| formula | space group | case | theory | remark | result |
|---|---|---|---|---|---|
| C2 Si1 Ti1 | R3m, #160 | - | r²SCAN | - | formation energy -0.3 eV/atom |
| Sc₂ZnAl₃ intermetallic | Pmm2, #25 | lithium dopant on a zinc site (LiZn), 25% Li | GGA-PBEsol | - | density of states within about 0.4 eV of the Fermi level 0.553 states/eV per atom |
| H2 Ra2 Te1 | - | (101)-oriented film, about 8 Å thick (on the ordered crystal's own axes), with Cl for the outermost H | HSE | - | electron affinity 1.1 eV |
| CsS3 | P-1 | (010) surface, 9.1 Å film | HSE | - | electron affinity 2.0 eV |
| delta3-MoN | - | lithium dopant on a molybdenum site (LiMo) (site 1 of 2), 1 in 16 | r²SCAN | doubtful: a reported test of magnetic order or of stability may not show what is said of it | mean distance from the doped site to its 6 nearest neighbours 2.153 Å |
| Nb2Al3 | C2/m | - | PET-OMat-S (machine-learned potential) | - | volume 17 Å³/atom |
| Rb2Na2ThO4 | C2/m | neutral H interstitial, 27-atom cell, from the pure elements | r²SCAN | - | formation energy 0.9 eV |
| lithium lutetium sulfide LiLuS₂ | R3̄m, #166 | - | r²SCAN | - | shear modulus (Hill average) 35.28 GPa; Young's modulus (Hill average) 86.98 GPa; elastic constant C11 131.0 GPa; elastic constant C12 31.98 GPa; elastic constant C13 22.14 GPa; elastic constant C33 85.98 GPa |